Simulation summary

Q: What does r²SCAN+U give for Sr2LaTi2O7 (Cm)?
A: The log moment slope with log volume is 0.14 and the hydrostatic bulk modulus is 155 GPa.

Q: What does r2SCAN give for tetragonal Mn1 Ru3 Zr4 (P4/mmm, tetragonal)?
A: The log moment slope with log volume is 2.37 and the hydrostatic bulk modulus is 127 GPa.

Q: What does r2SCAN give for cubic Co4 Ta1 Zr1 (F-43m, cubic)?
A: The log moment slope with log volume is 1.56 and the hydrostatic bulk modulus is 200 GPa.

Task: estimate the r2SCAN result for tetragonal Ir3 V2 Zn1 (P4/mmm, tetragonal).
Answer: log moment slope with log volume 2.91 and hydrostatic bulk modulus 252 GPa